| compound | symmetry | functional | computed energy band gap [eV] |
|---|---|---|---|
| PbCdSe$_2$ | No. 156 | GW (G0W0@HSE06) | 1.7 |